DFT results

crystal  symmetry  functional  remark  result
As₄SiSnZn₂  I4̄2m  HSE06+SOC  -  intrinsic Seebeck coefficient at 600 K -299 uV/K; intrinsic Seebeck coefficient at 900 K -202 uV/K
nevskite (BiSe)  -  r2SCAN+SOC  The undoped crystal's own electrons and holes change the coefficient by 10 μV/K or more up to 10²⁰ per cm³ at 300 K, up to 10²⁰ at 600 K and up to 10²¹ at 900 K, and the second set's often at heavier doping and lower temperature too. Those values, of which some even have their sign reversed, hang on the overlap, and on giving electrons and holes the same relaxation time. r2SCAN can close a real gap. HSE06 gives these bands no gap  intrinsic Seebeck coefficient at room temperature -27 uV/K; intrinsic Seebeck coefficient at 600 K -40 uV/K; intrinsic Seebeck coefficient at 900 K -54 uV/K
BaSr2Sb2  P-3m1  r2SCAN+SOC  The undoped crystal's own electrons and holes change the coefficient by 10 μV/K or more up to 10¹⁸ per cm³ at 900 K, and the second set's often at heavier doping and lower temperature too. Those values hang on the gap, and on giving electrons and holes the same relaxation time. r2SCAN usually makes a gap too narrow. HSE06 gives these bands a gap of 1.58 eV  intrinsic Seebeck coefficient along the a axis at 900 K -430 uV/K; intrinsic Seebeck coefficient along the c axis at 900 K -292 uV/K
IrSe₂  Pnma  r2SCAN+SOC  The undoped crystal's own electrons and holes change the coefficient by 10 μV/K or more up to 10²¹ per cm³ at 300 K, up to 10²¹ at 600 K and up to 10²¹ at 900 K, and the second set's often at heavier doping and lower temperature too. Those values hang on the overlap, and on giving electrons and holes the same relaxation time. r2SCAN can close a real gap. HSE06 gives these bands no gap  intrinsic Seebeck coefficient along the a axis at room temperature 30 uV/K; intrinsic Seebeck coefficient along the a axis at 600 K 36 uV/K; intrinsic Seebeck coefficient along the a axis at 900 K 41 uV/K; intrinsic Seebeck coefficient along the b axis at room temperature 11 uV/K; intrinsic Seebeck coefficient along the b axis at 600 K 1 uV/K; intrinsic Seebeck coefficient along the b axis at 900 K -11 uV/K